[r2SCAN+rVV10] rhombohedral MoS2 (0001) with a La10Si8O3 (10-10) overlayer (remark: this method failed a lab check: work of separation): work of separation = 0.87 J/m²
[r2SCAN+rVV10 with HSE06 band edges] YTaO4 (001) contacted by hexagonal La (0001) (remark: this method failed a lab check: a barrier's change between two metals on one substrate): φ_Bn = 0.63 eV, φ_Bp = 5.01 eV
[r2SCAN+rVV10 with HSE06 band edges] I-42d CuGaSe2(110) on P-4m2 InGaP2(100) [zincblende (110)] (remark: not checked against measurements): VBM of CuGaSe2 relative to InGaP2 = 0.10 eV, CBM of CuGaSe2 relative to InGaP2 = -0.31 eV
[DFT-HSE06] IrSi(001)/Si(111) contact with As dopant atoms on interfacial Si sites, areal density 1.3 × 10¹⁴ cm⁻² (remark: an idealized interface; the same calculation in r2SCAN failed its lab check): change in the conduction-band Schottky barrier with dopant segregation (doped − undoped) = -0.59 eV
[r2SCAN+rVV10 with dielectric-dependent hybrid r2SCAN band edges] cubic CdSe (110) on top of CuAlTe2 (110) (remark: this method missed its lab check): CBM of CdSe relative to CuAlTe2 = -1.63 eV
[HSE06+SOC] Si0.4375Ge0.5625/Si on Si0.25Ge0.75(001): CBM of Si relative to Si0.4375Ge0.5625 = -0.501 eV, VBM of Si0.4375Ge0.5625 relative to Si = 0.274 eV, calculated bandgap of Si0.4375Ge0.5625 = 0.855 eV, calculated bandgap of Si = 0.627 eV
[r2SCAN+rVV10] rhombohedral Ga2O3 (01-12) with a cubic ZnS (110) overlayer: work of separation = 0.54 J/m², shortest film–substrate distance = 2.00 Å, interface dipole = 0.61 eV
[r2SCAN with HSE06 band edges] ZrVSi on top of 4H-SiC (000-1) (remark: this method failed its lab check): φ_Bn = 2.04 eV, φ_Bp = 1.10 eV
[r2SCAN with HSE06 band edges] ScP on top of AlGaN2 (000-1) (remark: this method failed its lab check): φ_Bn = 0.60 eV, φ_Bp = 3.58 eV
[r2SCAN+rVV10 with HSE06 band edges] GaSb (110) contacted by PdSi (111) (remark: this method failed a lab check: a barrier's change between two metals on one substrate): φ_Bn = 0.58 eV, φ_Bp = 0.03 eV
[r2SCAN+rVV10 with HSE06 band edges] SiB3 (100) contacted by WN (10-12) (remark: this method failed a lab check: a barrier's change between two metals on one substrate): φ_Bn = 0.77 eV, φ_Bp = 1.42 eV
[r2SCAN+rVV10 with HSE06 band edges] NbBO4 (110) on top of Ba2ZrO4 (001): VBM of NbBO4 relative to Ba2ZrO4 = -3.19 eV, CBM of NbBO4 relative to Ba2ZrO4 = -3.50 eV
[r2SCAN+rVV10 with HSE06 band edges] La2Si2O7 (001) contacted by Ta2Te3 (20-1) (remark: this method failed a lab check: a barrier's change between two metals on one substrate): φ_Bn = 4.66 eV, φ_Bp = 2.29 eV
[DFT-r2SCAN] interface between Ti3Ni and a-HfO2 (remark: a learned potential made the glass): vacuum WF of the gate electrode with the dielectric removed = 3.533 eV, W_sep (unrelaxed) = 3.800 J/m²
[r2SCAN+rVV10 with HSE06 band edges] AlGa3N4 (010) [wurtzite (11-20)] contacted by LiZn (111) (remark: this method failed a lab check: a barrier's change between two metals on one substrate): φ_Bn = 1.64 eV, φ_Bp = 2.10 eV
[r2SCAN+rVV10 with HSE06 band edges] La2Hf2O7 (110) on top of rhombohedral GeTe (11-20): VBM of La2Hf2O7 relative to GeTe = -3.13 eV, CBM of La2Hf2O7 relative to GeTe = 2.07 eV
[HSE06+SOC] In0.6875Al0.3125As0.6875Sb0.3125/In0.3125Ga0.6875As0.3125Sb0.6875 interface (substrate: InAs(001)): VBM of In0.6875Al0.3125As0.6875Sb0.3125 relative to In0.3125Ga0.6875As0.3125Sb0.6875 = -0.340 eV, calculated bandgap of In0.6875Al0.3125As0.6875Sb0.3125 = 0.635 eV
[HSE06+SOC] Ga0.5625Al0.4375N/Ga0.375Al0.625N interface (substrate: AlN(0001)) (remark: this method failed a lab check: barrier for holes): VBM of Ga0.5625Al0.4375N relative to Ga0.375Al0.625N = 0.154 eV
[DFT-HSE06] Ga2AsP (100) [zincblende (110)] on top of ZnSe (110) (remark: not checked against measurements): VBM of Ga2AsP relative to ZnSe = 0.77 eV, CBM of Ga2AsP relative to ZnSe = 0.19 eV
[DFT-r2SCAN] a-Sn0.7Si0.3O2/GaN (remark: a learned potential made the glass): dielectric layer mass density = 4.579 g cm⁻³, optical permittivity of the dielectric = 3.142
[DFT-HSE06] interstitial Na atom at the Si0.5Ge0.5-on-Si(111) interface, areal density 1.95 × 10¹⁴ cm⁻² (remark: the alloy is an ordered stand-in): relative energy of an interstitial in bulk silicon (main interface site as zero) = 0.23 eV, energy of an interstitial at the interface relative to the main interface site = 0.00 eV, ΔE (main interface site → interstitial site in bulk Si0.5Ge0.5) = 0.02 eV
[dielectric-dependent PBE0] a-Er2Ti2O7/4H-SiC (remark: a learned potential made the glass; 4f levels left out): calculated energy gap of the insulator = 5.364 eV
[HSE06+SOC] MgSe0.25Te0.75/MgTe on CdTe(001): CBM of MgTe relative to MgSe0.25Te0.75 = 0.262 eV, VBM of MgSe0.25Te0.75 relative to MgTe = -0.017 eV, calculated bandgap of MgSe0.25Te0.75 = 2.689 eV, calculated bandgap of MgTe = 2.935 eV
[HSE06+SOC] Al0.8125Ga0.1875As/In0.125Al0.875As0.9375Sb0.0625 on Al0.8125Ga0.1875As(001): CBM of In0.125Al0.875As0.9375Sb0.0625 relative to Al0.8125Ga0.1875As = -0.097 eV, VBM of Al0.8125Ga0.1875As relative to In0.125Al0.875As0.9375Sb0.0625 = -0.163 eV, calculated bandgap of Al0.8125Ga0.1875As = 1.983 eV, calculated bandgap of In0.125Al0.875As0.9375Sb0.0625 = 1.723 eV
[r2SCAN+rVV10] Pnma SrZrO3(010) on Fm-3m Al(100) (remark: carriers leaked into the film; it rests on a soft mode; this method missed its lab check): static relative permittivity of the film normal to the interface = 34.6
[r2SCAN+rVV10] Ag (001) coating on NaF (001) (remark: this method failed a lab check: a work of adhesion's change between two substrates): work of separation = 0.35 J/m², work of adhesion (capped at twice the metal surface energy) = 0.35 J/m², wetting angle θ = 137 °
[r2SCAN+rVV10] CuInSe2 (110) on top of CuGaTe2 (110): VBM of CuInSe2 relative to CuGaTe2 = -0.32 eV
[dielectric-dependent PBE0] a-Ta0.6Ga0.4O2.1/Si (remark: a learned potential made the glass; this method failed its lab check): calculated energy gap of the insulator = 6.057 eV
[r2SCAN+rVV10 with dielectric-dependent hybrid r2SCAN band edges] ZnTe (100) on top of CdSnAs2 (100), coincidence cell 3 (remark: not checked against measurements): VBM of ZnTe relative to CdSnAs2 = -0.60 eV, CBM of ZnTe relative to CdSnAs2 = 1.52 eV
[r2SCAN+rVV10 with HSE06 band edges] Cu2WS4 (001) on top of LiF (100): VBM of Cu2WS4 relative to LiF = 3.00 eV, CBM of Cu2WS4 relative to LiF = -6.54 eV
[DFT-r2SCAN] Zn_Al, Zn_Ga or Zn_In at the In0.5Al0.5As/In0.5Ga0.5As(001) interface, areal density 1.44 × 10¹⁴ cm⁻²: energy at the In site in bulk In0.5Ga0.5As relative to the main interface site = 0.01 eV, energy at the Ga site in bulk In0.5Ga0.5As relative to the main interface site = -0.03 eV, relative energy when substituting for Ga in the 8th In0.5Ga0.5As atomic layer (main interface site = 0) = -0.03 eV, ΔE vs. main interface site (In site, In0.5Ga0.5As atomic layer 4) = 0.04 eV, ΔE vs. main interface site (Ga site, In0.5Ga0.5As atomic layer 4) = 0.00 eV, substitutional impurity energy on the indium site in the second atomic plane of In0.5Ga0.5As, referenced to the principal interface site = 0.08 eV
[DFT-HSE06] As substituting for Si at the type-A CoSi2(111)/Si(111) interface, areal density 1.95 × 10¹⁴ cm⁻² (remark: the contact is strongly strained; an idealized interface; the same calculation in r2SCAN failed its lab check): segregation energy from bulk Si = -0.36 eV, impurity segregation energy (interface minus bulk CoSi2) = -0.28 eV, partitioning energy (bulk CoSi2 minus bulk Si) = -0.08 eV